GeScSbSe₂Te₂ [F222] | PET-OMat-S (machine-learned potential) | formation energy referenced to the I-4m2 phases of GeSc₂Se₂Te₂ and GeSb₂Se₂Te₂ -1.105 meV per atom
Ge2Sc3SbSe4Te4 [C222] | DFT-PBE (remark: doubtful: the cell and its end members may not have kept one structure) | formation energy referenced to the I-4m2 phases of GeSc₂Se₂Te₂ and GeSb₂Se₂Te₂ 11.19 meV per atom